{"compound": "cubic intermetallic TiTaMoRh", "space_group": "F-43m", "system": "(110) face, 8.8 Å thin film", "method": "HSE", "near-Fermi-level density of states (DOS, window half-width ≈ 0.2 eV) [states/eV per atom]": 0.515}